SnZnCu2Te2Se2 in C2 was studied in r²SCAN+rVV10, where its equilibrium crystal shape (ECS) elongation equals 1.04, its flatness of the Wulff construction equals 1.11, its weighted surface energy γ̄ (Wulff shape) equals 0.52 J m-2, its formation energy of a 5 nm nanoparticle equals -0.239 eV atom⁻¹ and its equilibrium morphology sphericity equals 0.94. Zr5C4N in R-3m was studied in r²SCAN, where its equilibrium crystal shape (ECS) elongation equals 1, its flatness of the Wulff construction equals 1, its Wulff area ratio A_{hkl}/A_total for the dominant form equals 99 %, its weighted surface energy γ̄ (Wulff shape) equals 1.66 J m-2, its formation energy of a 5 nm nanoparticle equals -1.022 eV atom⁻¹ and its equilibrium morphology sphericity equals 0.81. Within r²SCAN, intermetallic WRu7 in P-6m2 is found to have an equilibrium crystal shape (ECS) elongation of 1, a flatness of the Wulff construction of 1.03, a Wulff area ratio A_{hkl}/A_total for the dominant form of 34 %, a weighted surface energy γ̄ (Wulff shape) of 3.09 J m-2, a formation energy of a 5 nm nanoparticle of 0.295 eV atom⁻¹ and an equilibrium morphology sphericity of 0.95. Within r²SCAN, titanium gallium carbide (Ti6GaC) in R-3 is found to have an equilibrium crystal shape (ECS) elongation of 1, a flatness of the Wulff construction of 1.01, a Wulff area ratio A_{hkl}/A_total for the dominant form of 30 %, a weighted surface energy γ̄ (Wulff shape) of 2.00 J m-2, a formation energy of a 5 nm nanoparticle of -0.138 eV atom⁻¹ and an equilibrium morphology sphericity of 0.96. Within r²SCAN, Zr3CeC2N2 in P63mc is found to have an equilibrium crystal shape (ECS) elongation of 1.17, a flatness of the Wulff construction of 1, a Wulff area ratio A_{hkl}/A_total for the dominant form of 47 %, a weighted surface energy γ̄ (Wulff shape) of 1.99 J m-2, a formation energy of a 5 nm nanoparticle of -1.179 eV atom⁻¹ and an equilibrium morphology sphericity of 0.94. chalcopyrite cadmium tin arsenide was studied in r²SCAN+rVV10, where its equilibrium crystal shape (ECS) elongation equals 1.02, its flatness of the Wulff construction equals 1, its weighted surface energy γ̄ (Wulff shape) equals 0.71 J m-2, its formation energy of a 5 nm nanoparticle equals -0.026 eV atom⁻¹ and its equilibrium morphology sphericity equals 0.97. Within r²SCAN, scandium vanadium oxide (ScV2O4) in I41/amd (remark: with most of the surface rearranged) is found to have an equilibrium crystal shape (ECS) elongation of 1.18, a flatness of the Wulff construction of 1, a Wulff area ratio A_{hkl}/A_total for the dominant form of 50 %, a weighted surface energy γ̄ (Wulff shape) of 1.48 J m-2, a formation energy of a 5 nm nanoparticle of -2.812 eV atom⁻¹ and an equilibrium morphology sphericity of 0.91. potassium niobium oxide (KNbO2) in P21/m was studied in r²SCAN+rVV10, where its equilibrium crystal shape (ECS) elongation equals 1.07, its flatness of the Wulff construction equals 1.39, its Wulff area ratio A_{hkl}/A_total for the dominant form equals 37 %, its weighted surface energy γ̄ (Wulff shape) equals 0.78 J m-2, its formation energy of a 5 nm nanoparticle equals -2.183 eV atom⁻¹ and its equilibrium morphology sphericity equals 0.85. monoclinic tantalum ditelluride in C2/m was studied in r²SCAN+D4, where its equilibrium crystal shape (ECS) elongation equals 1.04, its flatness of the Wulff construction equals 2.53, its Wulff area ratio A_{hkl}/A_total for the dominant form equals 50 %, its weighted surface energy γ̄ (Wulff shape) equals 0.31 J m-2, its formation energy of a 5 nm nanoparticle equals -0.350 eV atom⁻¹ and its equilibrium morphology sphericity equals 0.77. Bi3SeS3 in P21/m was studied in r²SCAN+rVV10, where its equilibrium crystal shape (ECS) elongation equals 1.09, its flatness of the Wulff construction equals 1.97, its Wulff area ratio A_{hkl}/A_total for the dominant form equals 41 %, its weighted surface energy γ̄ (Wulff shape) equals 0.20 J m-2, its formation energy of a 5 nm nanoparticle equals -0.254 eV atom⁻¹ and its equilibrium morphology sphericity equals 0.80. ordered Ge0.75Si0.25 in P-4m2 was studied in r²SCAN+rVV10, where its equilibrium crystal shape (ECS) elongation equals 1.02, its flatness of the Wulff construction equals 1, its Wulff area ratio A_{hkl}/A_total for the dominant form equals 38 %, its weighted surface energy γ̄ (Wulff shape) equals 1.36 J m-2, its formation energy of a 5 nm nanoparticle equals 0.238 eV atom⁻¹ and its equilibrium morphology sphericity equals 0.97. Sc5As2S in Pnma was studied in r²SCAN, where its equilibrium crystal shape (ECS) elongation equals 1.09, its flatness of the Wulff construction equals 1.09, its Wulff area ratio A_{hkl}/A_total for the dominant form equals 41 %, its weighted surface energy γ̄ (Wulff shape) equals 1.14 J m-2, its formation energy of a 5 nm nanoparticle equals -1.179 eV atom⁻¹ and its equilibrium morphology sphericity equals 0.93. sodium tetratitanate in P-1 was studied in r²SCAN+rVV10, where its equilibrium crystal shape (ECS) elongation equals 1.21, its flatness of the Wulff construction equals 1.95, its Wulff area ratio A_{hkl}/A_total for the dominant form equals 39 %, its weighted surface energy γ̄ (Wulff shape) equals 0.81 J m-2, its formation energy of a 5 nm nanoparticle equals -3.039 eV atom⁻¹ and its equilibrium morphology sphericity equals 0.84. η-Mn3N2 in I4/mmm was studied in r²SCAN, where its equilibrium crystal shape (ECS) elongation equals 1.21, its flatness of the Wulff construction equals 1 and its weighted surface energy γ̄ (Wulff shape) equals 1.07 J m-2. Cs2SiTe3 in P42/m was studied in r²SCAN+rVV10, where its equilibrium crystal shape (ECS) elongation equals 1, its flatness of the Wulff construction equals 1.44, its weighted surface energy γ̄ (Wulff shape) equals 0.18 J m-2, its formation energy of a 5 nm nanoparticle equals -0.741 eV atom⁻¹ and its equilibrium morphology sphericity equals 0.92. cadmium antimonide (CdSb2) in I4122 was studied in r²SCAN+rVV10, where its equilibrium crystal shape (ECS) elongation equals 1.16, its flatness of the Wulff construction equals 1, its Wulff area ratio A_{hkl}/A_total for the dominant form equals 63 %, its weighted surface energy γ̄ (Wulff shape) equals 0.49 J m-2, its formation energy of a 5 nm nanoparticle equals 0.087 eV atom⁻¹ and its equilibrium morphology sphericity equals 0.95.